DFT results

According to BEEF-vdW, a Se atom occupying a S lattice site (next to 2 Mn and 1 Ta) in a sheet of Mn2TaS6 (1 out of 18) has an electronic density of states near the Fermi level (within about 0.4 eV) of 0.372 states/eV per atom, an electron spin polarization in an energy window around EF of -54.81 %, a net magnetic moment of the simulation cell (spin only) of 15.24 μB and a maximum local spin moment of 2.642 μB.
According to HSE, a neutral V-on-W antisite (site 3 of 3) in V2W3CN4 [P3m1] (40-atom cell) (remark: doubtful: the average over energy may be far from the value at the Fermi level itself, and can even change the other way) has an electronic density of states near the Fermi level (within about 0.4 eV) of 0.316 states/eV per atom.
At the GGA-PBEsol level, La8As5S3 [R-3m] shows an electronic density of states near the Fermi level (within about 0.4 eV) of 0.343 states/eV per atom.
At the v2-sregTM level, a La atom occupying a Sr lattice site in AlTiSr2O6 [Fm-3m] (1 out of 8) shows an electronic density of states near the Fermi level (within about 0.4 eV) of 0.397 states/eV per atom.
At the r²SCAN level, Bi8Pd3Pt [R-3] shows an electronic density of states near the Fermi level (within about 0.4 eV) of 0.420 states/eV per atom.
According to r²SCAN, a neutral Al vacancy defect (site 2 of 3) in Al6CuPt [Pmmm] (supercell of 32 atoms) has an electronic density of states near the Fermi level (within about 0.4 eV) of 0.360 states/eV per atom.
At the r²SCAN level, a Mn atom occupying a Sc lattice site in Ga2Cu3Sc [P63/mmc] (1 out of 6) shows an electronic density of states near the Fermi level (within about 0.4 eV) of 0.354 states/eV per atom, an electron spin polarization in an energy window around EF of -0.51 %, a net magnetic moment of the simulation cell (spin only) of 4.034 μB and a maximum local spin moment of 4.163 μB.
At the r²SCAN+D3(BJ) level, a Zr atom occupying a Nb lattice site in niobium(II) sulfide (NbS) [P3m1] (1 out of 18) shows an electronic density of states near the Fermi level (within about 0.4 eV) of 0.559 states/eV per atom.
According to HSE12s, Ge substituting for Al in CrFe2AlB4 [Pmmm] (1 in 4) has an electronic density of states near the Fermi level (within about 0.4 eV) of 0.207 states/eV per atom, an electron spin polarization in an energy window around EF of 1.57 %, a net magnetic moment of the simulation cell (spin only) of 26.87 μB and a maximum local spin moment of 2.547 μB.
At the SG4 level, the neutral La self-interstitial in AgNiLa2 [P21/m] (supercell of 32 atoms) shows an electronic density of states near the Fermi level (within about 0.4 eV) of 0.918 states/eV per atom.
According to HSEsol, ZnNiY2 [Fm-3m] has an electronic density of states near the Fermi level (within about 0.4 eV) of 0.506 states/eV per atom, a shear modulus (VRH average) of 34.74 GPa, a polycrystalline Young's modulus (Hill) of 90.89 GPa, a second-order elastic constant C11 of 130.5 GPa, a second-order elastic constant C12 of 53.23 GPa and a second-order elastic constant C44 of 32.37 GPa.
According to BEEF-vdW, ZnAu3Sc2Mg2 [P-4m2] has an electronic density of states near the Fermi level (within about 0.4 eV) of 0.520 states/eV per atom.
According to HSE, Pt5YAs [P4/mmm] has an electronic density of states near the Fermi level (within about 0.4 eV) of 0.181 states/eV per atom.
At the GGA-PBEsol level, neutral Sc on the In site (12-fold site) in In5AuSc [P4/mmm] (supercell of 28 atoms) shows an electronic density of states near the Fermi level (within about 0.4 eV) of 0.470 states/eV per atom.
According to SOGGA11, a neutral La vacancy defect (next to 3 Pd and 4 Pt) in Pd3PtLa4 [Pmm2] (supercell of 32 atoms) has an electronic density of states near the Fermi level (within about 0.4 eV) of 0.742 states/eV per atom.
At the vdW-DF level, an Ag atom occupying a Ti lattice site (site 1 of 3) in Al8TaTi3 [Amm2] (1 out of 9) shows an electronic density of states near the Fermi level (within about 0.4 eV) of 0.430 states/eV per atom.